Computed values

Compound & System & Functional & Remark & Result \\
\hline
polar orthorhombic (Pca21) Hf₀.₅Zr₀.₅O₂ with Ce on 12.5% of the cation sites & (111) film, in-plane biaxial strain 0%, a single quasi-random Hf₁₄Zr₁₄Ce₄O₆₄ configuration, best (lowest) unconstrained path found for reversing P in 32 f.u. & r²SCAN+rVV10 & - & volume per cation site (at the transition state) 34.51 Å³; calculated band gap (at the transition state) 2.5 eV \\
monoclinic (P21/c) ZrO2 with Sc on 12.5% of the cation sites and compensating vacancies on 3.12% of the O sites & clamped to the polar phase's (001) plane at +2% biaxial strain, in its own lowest orientation, one quasi-random Zr28Sc4O62 cell & r²SCAN+rVV10 & - & volume per cation site 35.08 Å³; mean in-plane stress (positive if tensile) -0.1 GPa \\
ZrO₂:Er (Pca2₁, 6.25% cation-site substitution, 1.56% of O sites vacant for charge balance) & Zr₃₀Er₂O₆₃ SQS (one configuration), (001) film strained biaxially by 0%, collective polarization reversal, o-t-o path & r²SCAN+rVV10 & 4f levels left out & volume per cation site (at the transition state) 34.25 Å³; calculated band gap (at the transition state) 4.1 eV \\
hafnium-doped wurtzite Al₀.₇₅Sc₀.₂₅N (6.25% of the cation sites) with 2.08% compensating cation vacancies & Al₃₂Sc₁₂Hf₃N₄₈ SQS (one configuration), (0001) film strained biaxially by +2%, homogeneous +P to -P or reverse switching through the layered hexagonal structure & r²SCAN+rVV10 & - & volume per cation site (at the transition state) 21.25 Å³; c/a ratio (at the transition state) 1.318; calculated band gap (at the transition state) 2.0 eV \\
Co-doped layered hexagonal ZnO (8.33% of cation sites, layers held flat) & zero external stress, random alloy modelled by one Zn₄₄Co₄O₄₈ SQS & r²SCAN+rVV10 & - & volume per cation site 22.38 Å³; c/a ratio 1.299; net spin moment of the cell (from a start with parallel spins) 12 μB \\
ZrO₂ in the antipolar Pbca structure, dual-substituted on the cation sublattice with 3.12% Sr and 3.12% Mo & zero external stress, random alloy modelled by one Zr₃₀SrMoO₆₄ SQS & r²SCAN+rVV10 & - & volume per cation site 33.84 Å³ \\
Ga and Y co-doped wurtzite AlN (4.17% and 4.17% of cation sites, respectively) & cell relaxed to zero stress, single Al₄₄Ga₂Y₂N₄₈ SQS, lowest-energy polarization inversion path found with no imposed uniformity, 48 f.u. & r²SCAN+rVV10 & - & volume per cation site (at the transition state) 21.74 Å³; c/a ratio (at the transition state) 1.605; calculated band gap (at the transition state) 3.9 eV \\
polar orthorhombic (Pca21) HfO₂ with Ti on 6.25% of the cation sites & (001) thin film, in-plane biaxial strain 0%, one Hf₃₀Ti₂O₆₄ quasirandom supercell, homogeneous ferroelectric switching along the Pbcm path in which O²⁻ penetrates the cation planes & r²SCAN+rVV10 & - & volume per cation site (at the transition state) 32.09 Å³; calculated band gap (at the transition state) 3.5 eV \\
polar orthorhombic Hf₀.₅Zr₀.₅O₂ (space group Pca2₁) & (101) film, in-plane biaxial strain -3%, a single quasi-random Hf₁₆Zr₁₆O₆₄ configuration, best (lowest) unconstrained path found for reversing P in 32 f.u. & r²SCAN+rVV10 & - & volume per cation site (at the transition state) 33.15 Å³; calculated band gap (at the transition state) 4.6 eV \\
polar orthorhombic (Pca2_1) HfO₂, La on 6.25% of cation sites, compensating O vacancies on 1.56% of O sites, uncompensated O vacancies on 1.56% of O sites & stress-free cell, one SQS of composition Hf₃₀La₂O₆₂, uniform +P to -P reversal, polar ↔ spacer layers & r²SCAN+rVV10 & an electronic state is unsure & volume per cation site (at the transition state) 33.90 Å³; calculated band gap (at the transition state) 1.1 eV \\
polar orthorhombic (Pca21) HfO2 with Sr on 6.25% of the cation sites and Nb on 12.5% of the cation sites & stress-free, one quasi-random Hf26Nb4Sr2O64 cell, uniform polarization reversal through the tetragonal structure & r²SCAN+rVV10 & the tetragonal structure is distorted & volume per cation site (at the transition state) 33.89 Å³; calculated band gap (at the transition state) 3.4 eV \\
polar orthorhombic (Pca21) ZrO₂ with Sn on 6.25% of the cation sites & (001) thin film, in-plane biaxial strain +2%, one Zr₃₀Sn₂O₆₄ quasirandom supercell, homogeneous ferroelectric switching along the Pbcm path in which O²⁻ penetrates the cation planes & r²SCAN+rVV10 & - & volume per cation site (at the transition state) 33.68 Å³; calculated band gap (at the transition state) 3.8 eV \\
polar orthorhombic ZrO₂ (space group Pca2₁) & (011) orientation, 0% biaxial strain, uniform P reversal, polar ↔ spacer layer exchange & r²SCAN+rVV10 & - & volume per cation site (at the transition state) 34.06 Å³; calculated band gap (at the transition state) 4.7 eV \\
t-phase Hf₀.₂₅Zr₀.₇₅O₂ (P42/nmc) with 12.5% Sc (cation-site basis) and 3.12% compensating O vacancies (O-site basis) & zero external stress, random alloy modelled by one Zr₂₁Hf₇Sc₄O₆₂ SQS & r²SCAN+rVV10 & - & volume per cation site 32.96 Å³ \\
Sc/V co-substituted Pca2₁ HfO₂ (Sc on 6.25% of cation sites, V on 6.25% of cation sites) & cell relaxed to zero stress, single Hf₂₈Sc₂V₂O₆₄ SQS, lowest-energy polarization inversion path found with no imposed uniformity, 32 f.u. & r²SCAN+rVV10 & - & volume per cation site (at the transition state) 33.24 Å³; calculated band gap (at the transition state) 2.4 eV \\
antipolar orthorhombic (Pbca) Hf₀.₅Zr₀.₅O₂ doped with 3.12 cat.% Ba, charge-compensated by oxygen vacancies on 1.56% of the O sites & in-plane lattice fixed to the polar phase's (001) plane at +2% biaxial strain, most stable orientation of this phase, one Zr₁₆Hf₁₅BaO₆₃ special quasirandom structure & r²SCAN+rVV10 & - & volume per cation site 34.23 Å³; mean in-plane stress (positive if tensile) 5.9 GPa \\
polar orthorhombic (Pca21) ZrO2 with Ba on 3.12% of the cation sites and Nb on 6.25% of the cation sites & stress-free, one quasi-random Zr29Nb2BaO64 cell, uniform polarization reversal with the polar and spacer layers swapping roles & r²SCAN+rVV10 & - & volume per cation site (at the transition state) 34.44 Å³; calculated band gap (at the transition state) 3.6 eV \\
wurtzite GaN with Ca on 8.33% of the cation sites and Ti on 8.33% of the cation sites & (0001) film at 0% biaxial strain, one quasi-random Ga40Ca4Ti4N48 cell & r²SCAN+rVV10 & - & volume per cation site 23.63 Å³; c/a ratio 1.607; mean internal parameter u 0.3804; mean in-plane stress (positive if tensile) 0.0 GPa \\
antipolar orthorhombic HfO₂ (Pbca) with 3.12% of the cations replaced by Y and 1.56% of the anions by H & zero external stress, random alloy modelled by one Hf₃₁YO₆₃H SQS & r²SCAN+rVV10 & - & volume per cation site 33.02 Å³ \\
HfO₂:Lu (Pca2₁, 6.25% cation-site substitution, 1.56% of O sites vacant for charge balance) & (001) thin film, in-plane biaxial strain 0%, one Hf₃₀Lu₂O₆₃ quasirandom supercell, homogeneous ferroelectric switching along the Pbcm path in which O²⁻ penetrates the cation planes & r²SCAN+rVV10 & - & volume per cation site (at the transition state) 32.62 Å³; calculated band gap (at the transition state) 3.7 eV \\
Sc/V co-substituted Pca2₁ ZrO₂ (Sc on 6.25% of cation sites, V on 6.25% of cation sites) & σ = 0, Zr₂₈Sc₂V₂O₆₄ SQS (one configuration), homogeneous P reversal through Pbcm, O anions traversing the metal planes & r²SCAN+rVV10 & - & volume per cation site (at the transition state) 32.63 Å³; calculated band gap (at the transition state) 2.2 eV \\
polar orthorhombic (Pca21) HfO2 with Eu on 6.25% of the cation sites and compensating vacancies on 1.56% of the O sites & stress-free, one quasi-random Hf30Eu2O63 cell, uniform polarization reversal with oxygen crossing the cation planes, through Pbcm & r²SCAN+rVV10 & 4f levels left out & volume per cation site (at the transition state) 32.90 Å³; calculated band gap (at the transition state) 3.8 eV \\
HfO₂:Gd (Pca2₁, 6.25% cation-site substitution, 1.56% of O sites vacant for charge balance) & (001) film, in-plane biaxial strain +3%, a single quasi-random Hf₃₀Gd₂O₆₃ configuration, best (lowest) unconstrained path found for reversing P in 32 f.u. & r²SCAN+rVV10 & 4f levels left out & volume per cation site (at the transition state) 35.16 Å³; calculated band gap (at the transition state) 3.8 eV \\
NaCl-type ZnO with 8.33% Na and 8.33% Y substitution on the cation sublattice & zero external stress, random alloy modelled by one Zn₄₀Na₄Y₄O₄₈ SQS & r²SCAN+rVV10 & - & volume per cation site 20.34 Å³ \\